{"formula": "rhombohedral Pb2HfNbO6", "sg": "No. 160", "xc": "r²SCAN+rVV10", "mean atomic volume [Å3/atom]": 13.7}
{"formula": "ε-Ni3N", "xc": "PBEsol", "mean atomic volume [Å3/atom]": 9.5}